DFT results

1. MoSn2Se3Te3 (space group P3m1, no. 156): rev-vdW-DF2 N(E) within ~0.2 eV of EF 0.389 states/eV per atom
2. B2 CoGa, biaxial ε∥ = +1.5%, (111) plane: r²SCAN N(E) within ~0.2 eV of EF 0.644 states/eV per atom, ⟨vF⟩ 2.564 10⁵ m/s, E(ε) − E(0) 6.275 meV atom⁻¹, ⟨σ∥⟩ (tension positive) 5.712 GPa
3. Ag2Nb2SeS5 (space group Cm), at 3 GPa: OFR2 (remark: doubtful: the average over energy may be far from the value at the Fermi level itself, and can even change the other way) N(E) within ~0.2 eV of EF 0.473 states/eV per atom
4. Zr8W (space group I4/mmm), +1% biaxial strain in the (001) plane: r²SCAN+SOC N(E) within ~0.2 eV of EF 1.503 states/eV per atom
5. Pt4Au3 (space group R3, no. 146): r²SCAN N(E) within ~0.2 eV of EF 0.839 states/eV per atom
6. Sc5Sn4 (space group C2/m, no. 12): GGA-PBEsol N(E) within ~0.2 eV of EF 0.728 states/eV per atom, Voigt–Reuss–Hill shear modulus 40.50 GPa, Hill Young's modulus EH 103.0 GPa, Poisson's ratio νH in the Hill approximation 0.271, polycrystalline P-wave velocity 4.707 km/s, isotropic aggregate VS 2.638 km/s
7. MgScIr4 (space group F-43m, no. 216), uniaxially strained by +0.5% along [111]: HSE N(E) within ~0.2 eV of EF 0.636 states/eV per atom, E(ε) − E(0) 0.398 meV atom⁻¹, uniaxial stress σ (positive in tension) 1.526 GPa
8. YHgSTe (space group R-3m, no. 166): optB88-vdW N(E) within ~0.2 eV of EF 0.600 states/eV per atom
9. VTaCTe2 (space group P3m1, no. 156): r²SCAN+rVV10 N(E) within ~0.2 eV of EF 0.324 states/eV per atom
10. V2WGe2 (space group P4/mbm): LDA (VWN) N(E) within ~0.2 eV of EF 0.902 states/eV per atom
11. ZrMnGe (space group P-62m, no. 189), uud state: AM05 N(E) within ~0.2 eV of EF 1.024 states/eV per atom, spin polarisation in the vicinity of the Fermi level -6.00 %, largest atomic spin magnetic moment 2.251 μ_B, energy relative to the ferromagnetically initialized state 45.19 meV per Mn atom
12. Li2TaO3 (space group Immm, no. 71): PBEsol+SOC N(E) within ~0.2 eV of EF 0.193 states/eV per atom
13. MgZr3Ir2NiGa2 (space group Amm2, no. 38): HSE N(E) within ~0.2 eV of EF 0.464 states/eV per atom
14. CaFeIrGe2 (space group I-4m2): GGA-PBEsol N(E) within ~0.2 eV of EF 0.708 states/eV per atom, spin polarisation in the vicinity of the Fermi level -52.87 %, largest atomic spin magnetic moment 0.889 μ_B, magnetocrystalline anisotropy K per atom (K > 0 for an easy axis) -0.178 meV atom⁻¹, volumetric magnetocrystalline anisotropy Kmc (positive for easy axis, negative for easy plane) -1.685 MJ/m³, orbital magnetic moment of the most magnetic element -0.002 μ_B
15. Pb4S3 (space group R-3m, no. 166): r²SCAN+SOC N(E) within ~0.2 eV of EF 0.382 states/eV per atom
16. In3AuAl3Ge2 (space group P-62m, no. 189): MS-PBEl (remark: doubtful) N(E) within ~0.2 eV of EF 0.351 states/eV per atom